DFT results

GGA-PBEsol gives substitutional Zn on the Ga site (Zn_Ga) (3-fold site) in BaMg₂Ga₆ (space group Immm) (1 out of 24) a substitution energy of 0.18 eV.
GGA-PBEsol predicts that SrAgGa₆ (space group P4/mmm) has a bulk modulus of 63 GPa.
GGA-PBEsol gives a neutral vacancy on the Au sublattice (V_Au) (next to 10 Au) in SrAu₁₁Cu (space group P-1) (simulation box of 26 atoms) a density of states within about 0.4 eV of the Fermi level of 0.277 states/eV per atom.
SG4 gives a (10-10) film of MgAl2B6 (about 14 Å thick ({11-20} on the underlying hexagonal axes), with Sn for the outermost Al) a density of states within about 0.2 eV of the Fermi level of 0.169 states/eV per atom.
HSE predicts that substitutional Ga on the Si site (Ga_Si) (site 2 of 2) in Sn₃Si₃N₈ (space group C2) (1 out of 6) has a calculated widest gap near the Fermi level of 2.048 eV, a calculated gap between filled and empty levels of 0.000 eV, a net spin moment of the cell of 1 μB and a largest spin moment on one atom of 0.150 μB.
AM05 predicts that AuSb (space group Fm-3m) has a density of states within about 0.4 eV of the Fermi level of 0.486 states/eV per atom.
DFT-LDA predicts that a neutral vacancy on the O sublattice (V_O) in lanthanum scandate (LaScO₃) (space group P-6m2) (simulation box of 45 atoms) has a net spin moment of the cell of 0.000 μB and a largest spin moment on one atom of 0.000 μB.
BEEF-vdW gives substitutional Ni on the Co site (Ni_Co) (site 1 of 3) in RuCo₅Al₆ (space group C2/m) (1 out of 15) (remark: doubtful: it includes the strain energy of another functional's geometry) a substitution energy of -0.08 eV.
r²SCAN gives TiRh₂Pd (space group P4/mmm) a lattice constant a of 3.885 Å, a lattice constant c of 3.769 Å, a density of 10.51 g/cm³, a mean distance to the nearest neighbour of 2.707 Å and a mean distance from Pd to its 12 nearest neighbours of 2.720 Å.
HSE predicts that IrAl2O6 (space group P42/mnm) has a density of states within about 0.4 eV of the Fermi level of 0.208 states/eV per atom.
MACE-MPA-0 (machine-learned potential) gives substitutional Ir on the Rh site (Ir_Rh) in KRhTe₂ (space group P-3m1) (1 out of 9) a substitution energy of 0.41 eV.
GGA-PBEsol gives a neutral Ta vacancy (14-fold site) in Ta3Nb4Fe (space group P4/mmm) (32-atom cell) (remark: doubtful) a net spin moment of the cell of 2.599 μB.
optB88-vdW gives a (11-20)-oriented surface of HfZrB₄ (space group P6/mmm) (4.7 Å thick film) a work function of 4.37 eV.
r²SCAN predicts that TiV3In2C2 (space group P3m1) has a density of states within about 0.4 eV of the Fermi level of 0.607 states/eV per atom.
DFT-LDA gives a neutral vacancy on the Pd sublattice (V_Pd) (site 1 of 3) in PtPd₃Ni₄Si₈ (space group Pm) (simulation box of 32 atoms) a density of states within about 0.4 eV of the Fermi level of 0.289 states/eV per atom.
DFT-LDA predicts that NbAu₂ (space group P6/mmm) has a density of states within about 0.4 eV of the Fermi level of 0.382 states/eV per atom.
optB88-vdW gives a neutral vacancy on the Pd sublattice (V_Pd) (4-fold site) in Y₂Pd₃RhGe₄ (space group P-4m2) (40-atom supercell, referenced to the pure elements) (remark: doubtful: it includes the strain energy of another functional's geometry) a formation energy of 1.20 eV.
optB88-vdW predicts that a (100)-oriented surface of lithium zinc phosphate (LiZnPO₄) (space group I-4) (11.8 Å thick film) (remark: doubtful: it includes the strain energy of another functional's geometry) has a surface energy of 0.92 J/m².
HSE gives a (10-10) surface slab of CsVMo₂O₈ (film thickness ~15 Å) an ionization energy of 4.83 eV.
DFT-LDA gives In₆GaPAs₆ (space group Cm) a calculated gap between filled and empty levels of 0.000 eV.
SevenNet-l3i5 (machine-learned potential) gives UCuSb₂ (space group P4/nmm) a volume of 22.3 Å³ per atom.
HSE gives neutral Cu in an interstitial position (Cuᵢ) in Mg₂Pb₂S₃Se (space group Pm) (simulation box of 32 atoms) a calculated widest gap near the Fermi level of 1.220 eV and a calculated gap between filled and empty levels of 0.000 eV.
HSE gives a (001)-oriented surface of potassium hexafluoroarsenate (KAsF₆) (space group C2/m) (4.2 Å thick film) an electron affinity of 2.47 eV.
r2SCAN+rVV10 gives substitutional Ni on the Cu site (Ni_Cu) in β-CuCNS (space group P6₃mc) (1 out of 8) a net spin moment of the cell of 1 μB and a largest spin moment on one atom of 0.690 μB.
HISS predicts that a freestanding sheet of Pd₂Se₃ has an ionization energy of 6.02 eV.
GGA-PBEsol gives Y₂Cu₂O₂SeS (space group Imma) a bulk modulus of 96 GPa.
MS-B86bl gives Pd9AgBi2 (space group P4/mmm) a density of states within about 0.4 eV of the Fermi level of 0.659 states/eV per atom.
MACE-MPA-0 (machine-learned potential) predicts that Mn4C (space group Pm-3m) has a volume of 10.7 Å³ per atom.
GGA-PBEsol gives a neutral vacancy on the Cr sublattice (V_Cr) in KFeCr₂O₈ (space group C2/m) (simulation box of 36 atoms) (remark: not the ground state) a net spin moment of the cell of 13 μB and a largest spin moment on one atom of 3.652 μB.
rVV10 predicts that a neutral vacancy on the Se sublattice (V_Se) (site 2 of 3) in TaWSSe₃ (space group P-6m2) (simulation box of 36 atoms) has a density of states within about 0.4 eV of the Fermi level of 0.359 states/eV per atom.
DSH gives K₃TaSe₂Po₂ (space group Fmm2) a calculated widest gap near the Fermi level of 2.730 eV and a calculated gap between filled and empty levels of 2.730 eV.
MACE-MPA-0 (machine-learned potential) predicts that a (100)-oriented surface of Sc₂CoSi₂ (space group P4/mbm) (9.1 Å thick film) has a surface energy of 1.65 J/m².